r2SCAN+rVV10 gives the Ca4P2O(001)/Si(100) interface, lattice match 3 a shortest distance across of 2.37 Å and an interface dipole of -2.18 eV.
r2SCAN+rVV10 gives the CaTiO3(001)/GdAlO3(001) interface, lattice match 3 a work of separation of 3.44 J/m², a shortest distance across of 1.89 Å and an interface dipole of -0.206 eV.
r2SCAN+rVV10 predicts that the TaSi2(10-11)/InTaO4(010) interface has a shortest distance across of 1.71 Å and an interface dipole of 0.686 eV.
r2SCAN+rVV10 with HSE06 band edges gives P213 ZrOS(110) on R-3m SrCN2(01-12) a valence offset (film less substrate) of 0.246 eV and a conduction offset (film less substrate) of -0.680 eV.